Simulation summary

Within rev-vdW-DF2, Cl (space group P21/c) is found to have a mean first-shell distance at the Cl site of 2.058 Å.